| Crystal | Case | Functional | Remark | Result |
|---|---|---|---|---|
| Si-N bond breaking by HF (aqueous, SiO_xN_y cluster model Si(OSiH3)2(OH)-NHSiH3) | 3 extra explicit H2O, [etchant] = 1 M, associative pathway | r2SCAN-D4/SMD//B3LYP-D4 | this method missed its lab check; ωB97M-V's Si-N barriers are far below those from measured etch rates | activation free energy at 25 °C (largest rise from the reactants or any earlier minimum) 47.9 kJ mol⁻¹; log10 of the Eyring rate constant per bond (s⁻¹) at 25 °C and 1 M etchant 4.4 |
| aqueous cleavage of the Si-N bond of Si(NH2)3-NHSiH3 (a cluster model of silicon nitride) by water (helped by NH4⁺) | 3 extra explicit H2O, [etchant] = 1 M, associative pathway | ωB97M-V/SMD//B3LYP-D4 | this method missed its lab check; probably overstates the barrier, as another protonated group would leave first; ωB97M-V's Si-N barriers are far below those from measured etch rates | activation free energy at 25 °C (largest rise from the reactants or any earlier minimum) 49.6 kJ mol⁻¹; log10 of the Eyring rate constant per bond (s⁻¹) at 25 °C and 1 M etchant 4.1 |
| the aqueous cleavage of the Hf-O bond of Hf(OH)3-OZr(OH)3 (a cluster model of doped or mixed HfO2) by HF with H3O⁺ | 3 further explicit waters, etchant at 1 mol/L, its parts already together, an alternative to the lowest path found, a path on which the metal first binds the new group | ωB97M-V/SMD//B3LYP-D4 | this method missed its lab check; the metal has fewer neighbors than in many solids, so may react far more easily than its film; the metal may hold too few waters; ωB97M-V's barriers on metals are below measured ones; forms with a further bridge, which can be much lower, were left out | activation free energy at 25 °C (largest rise from the reactants or any earlier minimum) 82.2 kJ mol⁻¹ |
| Si-O bond breaking by OH⁻(aq) in SiO2 modeled as a SiF3-OSi(OH)F2 cluster | 3 extra explicit H2O, [etchant] = 1 M, associative alternative to the lowest pathway found | PBE0-D3(BJ)/SMD//B3LYP-D4 | this method missed its lab check; rough, as a constrained structure stands in for a saddle | activation free energy at 25 °C (largest rise from the reactants or any earlier minimum) 63.3 kJ mol⁻¹ |